First-principles data

| Crystal | Symmetry | Case | Functional | Result |
|---|---|---|---|---|
| Ba3SSe2 | P-3m1 | under biaxial strain of +1% in the (11-20) plane | MACE-MPA-0 (machine-learned potential) | volume 36.4 Å³/atom |
| Y2CoAgO6 | R-3 | on the lattice of Y2CoCuO6 | GGA-PBEsol | net magnetization 0.20 μ_B/atom |
| SrLaScO4 | I4mm | - | GGA-PBEsol | lowest q = 0 optical phonon frequency ν_opt (minus sign if imaginary) -65.62 cm⁻¹; average high-frequency dielectric constant 4.703; directionally averaged long-wavelength refractive index 2.169; extraordinary minus ordinary refractive index 0.036 |
| CuCoRhF6 | P312 | - | HSE | max. atomic spin moment ms 2.641 μB |
| Hf2ZrCo4Ge2Si2 | Immm | - | PET-OMat-S (machine-learned potential) | volume 14.4 Å³/atom |
| Ba6Mn2N6O | R-3 | - | MS-PBEl | density of states within about 0.4 eV of the Fermi energy 0.269 states/eV per atom; spin polarization near the Fermi level 94.44 %; max. atomic spin moment ms 0.616 μB |
| Co2WSi2 | I4/mmm | - | GGA-PBEsol | volume 12.2 Å³/atom |
| K4WO5 | I4 | - | revTPSS | effective mass of electrons 0.71 m₀ |
| TaMoNiAl | F-43m | -0.75% uniaxial strain along [001] | vdW-DF-C09 | density of states within about 0.2 eV of the Fermi energy 0.482 states/eV per atom; ⟨vF⟩ 2.384 10⁵ m/s; strain energy per atom 0.455 meV/atom; longitudinal stress in uniaxial tension (+) or compression (−) -1.363 GPa |
| Li2HgGeS3Se | P1 | P1 atomic arrangement with 50% mixed pairs | HSE | calculated energy gap 2.37 eV |
| spinel cadmium gallate | Fd-3m | at 4 GPa | WC+SOC | mh* (harmonic average over directions) 1.354 m₀ |
| C7H7ClO4 | P-1 | at 2 GPa | PET-MAD-S 1.6+D3(BJ) (machine-learned potential) | lowest q = 0 optical phonon frequency ν_opt (minus sign if imaginary) 54.44 cm⁻¹ |